Simulation summary

We ran r²SCAN on Hg8Cd7SbO16(20-1) [C2/m, No. 12] and found that its surface energy per unit area is 0.5 J m⁻². When Li2ZnGeO4(032) [Pc, No. 7] is calculated with r²SCAN (remark: may be polar), the surface energy per unit area is 1.0 J m⁻². We ran r²SCAN on Fe3Al2Ge(11-22) [P63/mmc, No. 194] and found that its surface energy per unit area is 1.7 J m⁻². We ran r²SCAN on MoIr3(10-10) [P63/mmc, No. 194] and found that its surface energy per unit area is 3.0 J m⁻². When Sc4N3(01-18) [R-3m, No. 166] is calculated with r²SCAN, the surface energy per unit area is 1.4 J m⁻². We ran r²SCAN on Ta4W2Mo3(0001) [P-3m1, No. 164] and found that its surface energy per unit area is 3.2 J m⁻². We ran r²SCAN on Ti3GeC2 MAX phase(10-11) and found that its surface energy per unit area is 2.2 J m⁻². We ran r²SCAN on PbMg8Be7Te16(103) [I-4, No. 82] and found that its surface energy per unit area is 0.5 J m⁻².